Within PBEsol on HSE06 geometries, a nearest-neighbor Vac_{O}–Vac_{Hf} pair in zircon-type HfSiO4 (charge -3, spin 1/2, about Cs symmetry, nucleus: O with 1 Si at 1.58 Å and 1 Hf at 1.97 Å, 3.5 Å from the atom with the most spin, mean of 2 alike) is found to have an isotropic ¹⁷O hyperfine constant A_iso of -3.39 MHz, an A_dip(¹⁷O) (A∥ = A_iso + 2A_dip) of -1.35 MHz, a ¹⁷O C_Q of -3.37 MHz and an atomic spin population (Voronoi partitioning) of 0.015 electrons.